## Ti3MoIr2 in Cmmm, (100) surface, 4.4 Å film
DFT-PBEsol results
E_vac − EF: 4.4 eV

## beta-RbSiH3, (100) surface plane, 13.8 Å thick
TASK results
electron affinity: 1.2 eV

## Cs2AgBiBr6 double perovskite, substitutional magnesium on the bismuth site (Mg_Bi), sublattice concentration 1/4
SevenNet-l3i5+D3(BJ) (machine-learned potential) results
ΔE_sub: -1.7 eV

## AcHgO6I in No. 149, neutral hydrogen interstitial (H_i), 27-atom cell, chemical potentials of the pure elements
DFT-HSE06 results
remark: doubtful: it includes the strain energy of another functional's geometry
formation enthalpy: 2.5 eV

## Cd2Zn6SeSTe6 in Cm
DFT-r2SCAN results
enthalpy of formation: -0.6 eV/atom

## ordered Pt3Al0.75Ga0.25 in No. 111
MACE-MPA-0 (machine-learned potential) results
highest Γ-point phonon frequency of the simulation cell: 329.2 cm^-1
E_mix (ref. Pt3Al and Pt3Ga, both I4/mcm): 0.565 meV per atom

## Li5PS in No. 123
DFT-r2SCAN results
lattice parameter along the a axis: 4.064 Å
c-axis lattice parameter: 5.989 Å

## Ca2ZnSi (calcium zinc silicide) in No. 225
MS-PBEl results
density of states N(E) averaged over approximately EF ± 0.4 eV: 0.273 states/eV per atom

## NaCa2NTe in No. 12
DFT-HSE06 results
c-axis lattice parameter: 4.775 Å
density: 3.650 g/cm^3
average nearest-neighbor distance: 2.600 Å
mean interatomic distance between sodium and its 2 nearest neighbouring atoms: 2.387 Å

## Ta4Ru intermetallic in No. 87
DFT-PBEsol results
lowest q = 0 optical phonon frequency ν_opt (minus sign if imaginary): 130.8 cm^-1

## Ba5Rh2Au in Fmmm, neutral Rh interstitial, 32-atom cell
DFT-r2SCAN results
density of states N(E) averaged over approximately EF ± 0.4 eV: 0.631 states/eV per atom

## MgAu6In intermetallic in No. 187, neutral indium interstitial (In_i), 24-atom cell, chemical potentials of the pure elements
MACE-MPA-0 (machine-learned potential) results
formation enthalpy: 2.0 eV